Computed values

| Crystal | System | Method | Remark | Single-atom adsorption strength relative to the gas-phase atom (higher = more strongly bound) [eV] |
|---|---|---|---|---|
| single Mo adatom on Si(100)-(2×1), with one OH and one H on each dimer, and every OH on the same side of the row | any adsorbate–surface reaction included | r²SCAN+rVV10 | this method missed its lab check; an atom lies within the surface; it reacts with the surface, and a lower structure may well be missing | 2.81 |